Computed values

Q: What does r2SCAN+rVV10 give for SiH3Cl on amorphous SiO2 with 4.1 OH/nm² (coverage 0.69 per nm², intact) (remark: one small patch, and a learned potential made the glass; the surface is metastable, as it has a lower form)?
A: The shortest nonbonded Si···O distance between adsorbate Si and surface O is 3.07 Å, the largest change in silicon-chlorine bond length on adsorption is 0.037 Å and the largest change in silicon-hydrogen bond length on adsorption is -0.004 Å.